First-principles data

Calculations on the reaction Rh(cod)(Cp)* → Rh(cyclo[CH2CH2CHCHCH2CHCHCH])(Cp)* + H* on Rh(211) precovered with 1.1 (Cp) per nm² (1.78 nm² cell, cod: 1,5-cyclooctadiene) with r2SCAN+rVV10//rev-vdW-DF2 (remark: the same calculation in rev-vdW-DF2 missed its lab check on clean surfaces' barriers; the slab's lower magnetic state isn't used) yield an Ea,app (from the gas-phase reactant) of -2.64 eV and a coverage-induced shift of the transition-state energy from its clean-surface value, both relative to the gas phase of 0.68 eV.
Calculations on the reaction HI* → H* + I* on Ru(0001) precovered with 1.3 cod per nm² (1.59 nm² cell, cod: 1,5-cyclooctadiene) with r2SCAN+rVV10//rev-vdW-DF2 (remark: the same calculation in rev-vdW-DF2 missed its lab check on clean surfaces' barriers; any barrier to entering the layer is left out; the saddle is mainly another motion than the bond's breaking) yield an Ea,app (from the gas-phase reactant) of -0.65 eV.
With r2SCAN+rVV10//rev-vdW-DF2, we obtain for the reaction Mo(CH2CHCH2)Cp(CO)2* → Mo(CH2CHCH2)(CO)2* + (Cp)* on Mo(110) precovered with 4.6 O per nm² (1.75 nm² cell) (remark: the same calculation in rev-vdW-DF2 missed its lab check on clean surfaces' barriers; the barrier may be too high, as the path starts above the reactants' lowest state; any barrier to entering the layer is left out; DFT didn't follow the whole path) an Ea,app (from the gas-phase reactant) of -3.01 eV.